Computed values

Task: estimate the DFT-r2SCAN result for Cu substituting for Au (Cu<sub>Au</sub>) in monoclinic Mg<sub>2</sub>AuGa<sub>2</sub> in #12 (substituted fraction x = 1/6).
Answer: DOS within ~0.4 eV of E<sub>F</sub> 0.283 states/eV per atom